Computed values

When MnPtPd2Ni4 (P4mm) is calculated with r2SCAN, the total magnetic moment per atom is 1.01 Bohr magnetons per atom.